Task: estimate the PBEsol + Landauer transport result for Co substituting for Si at the (101) twin boundary in C54 TiSi2 (2.49 solute atoms per nm², with a the shortest axis and c the longest) (remark: the same calculation in r2SCAN missed its lab check on pure metals' clean boundaries; the functionals differ widely on the added resistance; what a magnetic solute adds depends strongly on the functional; the functionals differ on the solute's moment; may not be converged).
Answer: specific resistance of one spin channel alone (spin up) 2.03 fΩ m² and specific resistance of one spin channel alone (spin down) 2.34 fΩ m²

Q: What does PBEsol + Landauer transport give for Mn substituting for Si at the Σ9 (221)[1-10] symmetric tilt grain boundary in fluorite CoSi2 (0.79 solute atoms per nm²) (remark: the same calculation in r2SCAN missed its lab check on pure metals' clean boundaries; what a magnetic solute adds depends strongly on the functional; the functionals differ on the solute's moment; may not be converged)?
A: The specific resistance of one spin channel alone (spin up) is 5.71 fΩ m² and the specific resistance of one spin channel alone (spin down) is 5.05 fΩ m².

Task: estimate the LDA + Landauer transport result for Mn substituting for Ni at the Σ7 (321)[-111] symmetric tilt grain boundary in CsCl-type NiAl (1.09 solute atoms per nm²) (remark: the same calculation in r2SCAN missed its lab check on pure metals' clean boundaries; what a magnetic solute adds depends strongly on the functional; may not be converged).
Answer: specific resistance of one spin channel alone (spin up) 1.39 fΩ m² and specific resistance of one spin channel alone (spin down) 1.75 fΩ m²

Task: estimate the r2SCAN + Landauer transport result for Co at the Σ19 (331)[1-10] symmetric tilt grain boundary in fcc Cu (Cu-site substitution, solute areal density 3.59 nm⁻²) (remark: this method missed its lab check on pure metals' clean boundaries; the solute hardly binds there; the solute's site lies off the boundary plane; what a magnetic solute adds depends strongly on the functional; may not be converged).
Answer: specific resistance of one spin channel alone (spin up) 0.514 fΩ m² and specific resistance of one spin channel alone (spin down) 0.976 fΩ m²

Task: estimate the r2SCAN + Landauer transport result for Ni solute at the fcc Rh Σ3 (111)[1-10] STGB (coherent twin) (Rh-site substitution, solute areal density 1.33 nm⁻²) (remark: this method missed its lab check on pure metals' clean boundaries; what a magnetic solute adds depends strongly on the functional; the functionals differ on the solute's moment; may not be converged).
Answer: specific resistance of one spin channel alone (spin up) 0.272 fΩ m² and specific resistance of one spin channel alone (spin down) 0.180 fΩ m²

Q: What does LDA + Landauer transport give for Co at the Σ3 (112)[1-10] symmetric tilt grain boundary in fcc Ir (substituting for Ir, 1.38 solute atoms per nm²) (remark: the same calculation in r2SCAN missed its lab check on pure metals' clean boundaries; what a magnetic solute adds depends strongly on the functional; may not be converged)?
A: The specific resistance of one spin channel alone (spin up) is 1.19 fΩ m² and the specific resistance of one spin channel alone (spin down) is 1.14 fΩ m².

Task: estimate the r2SCAN + Landauer transport result for Mn substituting for Al at the Σ11 (113)[1-10] symmetric tilt grain boundary in L12 Al3Sc (1.81 solute atoms per nm²) (remark: this method missed its lab check on pure metals' clean boundaries; the functionals differ widely on the added resistance; what a magnetic solute adds depends strongly on the functional; may not be converged).
Answer: specific resistance of one spin channel alone (spin up) 3.23 fΩ m² and specific resistance of one spin channel alone (spin down) 3.00 fΩ m²